SCAN gives InBi2 (P6/mmm) (+0.8% uniaxial strain along [1-100]) (remark: doubtful) an average band velocity magnitude at EF of 10.63 10⁵ m/s. LDA gives Co4PtNi (P-6m2) a net magnetization of 1.26 μ_B/atom. r2SCAN predicts that CoNiCu3 (Cm) has a net magnetization of 0.48 μ_B/atom. PBEsol predicts that Mg6GaAl (P4/mmm) has a lowest ω_opt(Γ) (< 0 if imaginary) of 103.2 cm^-1. LDA predicts that Pt3Ag (Pmm2) has a density of states within about 0.2 eV of the Fermi energy of 1.253 states/eV per atom and an average band velocity magnitude at EF of 3.033 10⁵ m/s. r2SCAN gives Pt6ZnSb (P4/mmm) a cell parameter a of 3.968 Å, a c-axis lattice parameter of 7.963 Å, a mass per unit volume of 17.98 g/cc, an average nearest-neighbor distance of 2.768 Å, a shortest Zn–neighbor distance in the first coordination shell of 2.756 Å and a longest Zn–X distance (X = first-shell neighbor) of 2.806 Å. HSEsol gives CsSrBi (P4/nmm) an E_onset (α = 10 μm⁻¹) of 2.115 eV, a reflectivity R(λ = 589 nm) of 30.04 %, an index of refraction n for 589 nm light of 3.358, an extinction coefficient k at 589 nm of 0.455, an index of refraction n for 193 nm light of 0.965 and an extinction coefficient k at 193 nm of 0.960. PBEsol predicts that Ag2HgGeSOTe2 (P1) (-1% biaxial strain in the (001) plane) has a mean atomic volume of 23.0 Å3/atom. r2SCAN predicts that TiNb2TaC4 (P2/m) (+3.6% shear strain between [100] and [010]) has an average nearest-neighbor distance of 2.191 Å, a shortest Nb–neighbor distance in the first coordination shell of 2.207 Å and a longest Nb–X distance (X = first-shell neighbor) of 2.260 Å. PBEsol predicts that K2CeAg2S4 (C2/m) (-1.5% uniaxial strain along [001]) has a mean atomic volume of 23.4 Å3/atom. revTPSS gives NaRhS2 (P-3m1) an orientationally averaged effective hole mass (harmonic average) of 1.358 m_0. HSE12s predicts that InAlPSb (P2_1/m) has a density of states within about 0.2 eV of the Fermi energy of 0.228 states/eV per atom. DD-RSH-CAM gives Cs2SrS2O8 (R-3m) a theoretical minimum direct band gap of 10.16 eV. PBEsol predicts that Pt5Al (P4/mmm) has a density of states within about 0.2 eV of the Fermi energy of 1.129 states/eV per atom, a Hill-averaged shear modulus GH of 71.24 GPa, a VRH-averaged elastic modulus E of 195.7 GPa, a c11 of 395.3 GPa, a c12 of 153.8 GPa and a c13 of 224.0 GPa. optB88-vdW predicts that Nb2TaAu2 (I4/mmm) has a density of states within about 0.2 eV of the Fermi energy of 0.691 states/eV per atom. r2SCAN gives Pb4GeS5 (I4) (-2.4% biaxial strain in the (001) plane) a median of the optical transition energies of 3.200 eV, an E(ε) − E(0) of 14.33 meV/atom and an average in-plane stress (σxx + σyy)/2 (tensile > 0) of -3.775 GPa. r2SCAN predicts that Ba3P2O2S6 (P-3m1) has a theoretical energy gap of 2.48 eV. PBEsol predicts that In4AlSb5 (R-3m) has a density of states within about 0.2 eV of the Fermi energy of 0.588 states/eV per atom. PBEsol predicts that Ru12Al2Ga (I4/m) has a theoretical energy gap of 0.00 eV. PBEsol predicts that SrCa3Mg4 (P4/mmm) has an E_form of -0.08 eV atom⁻¹. SevenNet-0 (machine-learned potential) gives Cd3Hg3S2Se4 (P3m1) a c44 of 10.42 GPa, a Poisson's ratio (Voigt–Reuss–Hill average) of 0.377, a longitudinal acoustic velocity (polycrystalline average) of 3.108 km s⁻¹, a transverse elastic wave velocity in the polycrystal of 1.382 km s⁻¹ and a Debye temperature derived from elastic moduli of 150.9 K. HSE06 predicts that CsRb2CdF5 (Immm) (-0.75% biaxial strain in the (100) plane) has a theoretical minimum direct band gap of 6.443 eV, an E(ε) − E(0) of 0.735 meV/atom and an average in-plane stress (σxx + σyy)/2 (tensile > 0) of -0.538 GPa. HSE06 gives TaW5Re (Fmm2) a theoretical energy gap of 0.00 eV. PET-OMat-S (machine-learned potential) gives Cu3Au-type PtNi3 a mean atomic volume of 12.1 Å3/atom.